First-principles data

BiRuO4 (P21/c, No. 14), (001) face, film 11.0 angstroms in thickness by HSE06 (remark: doubtful: it includes the strain energy of another functional's geometry) → surface energy per unit area 0.4 J/m²
MgAg2SiSSe3 (Cm), (010) surface, 8.1 Å film by r2SCAN → surface energy per unit area 0.5 J/m²
YScCu2O4 (P-3m1), (11-20) surface, 8.4 Å film by r2SCAN → surface energy per unit area 1.0 J/m²
TaW3 (Immm), (010) surface, 6.7 Å film by rMS-RPBEl (remark: doubtful: it includes the strain energy of another functional's geometry) → surface energy per unit area 3.4 J/m²
TlKI2 (R-3m, No. 166), (11-20) face, film 4.9 angstroms in thickness by HSE06 → surface energy per unit area 0.1 J/m²
Sn3Mg6Ba2 (P-62m, No. 189), (10-10) face, film 7.6 angstroms in thickness by SevenNet-l3i5 (machine-learned potential) → surface energy per unit area 0.4 J/m²
RhVSb (F-43m, No. 216), (110) face, film 6.4 angstroms in thickness by LDA (remark: doubtful: it includes the strain energy of another functional's geometry) → surface energy per unit area 1.7 J/m²
AgScSe2 (P212121, No. 19), (001) face, film 13.1 angstroms in thickness by r2SCAN → surface energy per unit area 0.5 J/m²
Pd3Mo2 (I4/mmm, No. 139), (110) face, film 5.8 angstroms in thickness by r2SCAN → surface energy per unit area 2.4 J/m²
AlAgZr (P-6m2, No. 187), (11-20) face, film 6.7 angstroms in thickness by HSE06 (remark: doubtful: it includes the strain energy of another functional's geometry) → surface energy per unit area 1.7 J/m²
Co4CuAl5 (P4/mmm), (110) surface, 8.0 Å film by MACE-MPA-0 (machine-learned potential) → surface energy per unit area 1.8 J/m²
In2Al3Sb5 (I-4m2), (100) surface, 4.5 Å film by AM05 (remark: doubtful: it includes the strain energy of another functional's geometry) → surface energy per unit area 0.4 J/m²
CaPtSi (Pnma), (010) surface, 4.3 Å film by SevenNet-l3i5 (machine-learned potential) → surface energy per unit area 0.7 J/m²
FeCuCa2O3S (P4/nmm, No. 129), (100) face, film 7.5 angstroms in thickness by PBEsol → surface energy per unit area 0.8 J/m²
Cu2Au (I4/mmm, No. 139), (110) face, film 6.5 angstroms in thickness by HSE06 (remark: doubtful: it includes the strain energy of another functional's geometry) → surface energy per unit area 1.1 J/m²
Na4SnSe4 (P-421c), (001) surface, 10.9 Å film by vdW-DF3-opt1 (remark: doubtful: it includes the strain energy of another functional's geometry) → surface energy per unit area 0.4 J/m²
CrNb5 (Cmmm, No. 65), (010) face, film 13.4 angstroms in thickness by HSE06 (remark: doubtful: it includes the strain energy of another functional's geometry) → surface energy per unit area 2.2 J/m²
FeNb8 (Fmmm, No. 69), (001) face, film 20.5 angstroms in thickness by r2SCAN (remark: doubtful: it includes the strain energy of another functional's geometry) → surface energy per unit area 2.3 J/m²
ordered CdSn0.5Ge0.5As2 (I-42m, No. 121), (100) face, film 14.7 angstroms in thickness by PBEsol → surface energy per unit area 0.6 J/m²
InRh4Se8 (F-43m, No. 216), (001) face, film 5.3 angstroms in thickness by MACE-MPA-0 (machine-learned potential) → surface energy per unit area 0.4 J/m²
rutile chromium dioxide, (100) face, film 11.0 angstroms in thickness by rev-vdW-DF2+U (remark: doubtful: it includes the strain energy of another functional's geometry) → surface energy per unit area 1.6 J/m²
Sn2OFBr (Cmme, No. 67), (110) face, film 10.3 angstroms in thickness by SevenNet-l3i5 (machine-learned potential) → surface energy per unit area 0.1 J/m²
RuRb2Cl4Br2 (I4/mmm, No. 139), (100) face, film 10.7 angstroms in thickness by PBEsol → surface energy per unit area 0.1 J/m²
Na3BrI2 (I4/mmm, No. 139), (110) face, film 15.7 angstroms in thickness by WC (remark: doubtful: it includes the strain energy of another functional's geometry) → surface energy per unit area 0.1 J/m²
ReSeTe (F-43m, No. 216), (001) face, film 5.1 angstroms in thickness by PBEsol → surface energy per unit area 0.7 J/m²
Rh4Ir5 (I4/mmm, No. 139), (100) face, film 16.1 angstroms in thickness by PBEsol → surface energy per unit area 3.0 J/m²
UNa2S3 (C2/m, No. 12), (010) face, film 11.9 angstroms in thickness by MACE-MPA-0 (machine-learned potential) → surface energy per unit area 0.9 J/m²
ZrHf2C3 (I4/mmm, No. 139), (100) face, film 9.8 angstroms in thickness by optB88-vdW (remark: doubtful: it includes the strain energy of another functional's geometry) → surface energy per unit area 3.8 J/m²
SnO2 (Pnma), (001) surface, 11.3 Å film by PBEsol → surface energy per unit area 0.7 J/m²
NbHf2VC4 (C2/m, No. 12), (010) face, film 7.9 angstroms in thickness by HSE06 (remark: doubtful: it includes the strain energy of another functional's geometry) → surface energy per unit area 3.3 J/m²
scheelite-type BaMoO4 (I41/a), (001) surface, 6.3 Å film by LDA (remark: doubtful: it includes the strain energy of another functional's geometry) → surface energy per unit area 0.6 J/m²
Al3Pd2IrY3 (P-62m, No. 189), (10-10) face, film 6.0 angstroms in thickness by PET-OMAD-S (machine-learned potential) → surface energy per unit area 1.3 J/m²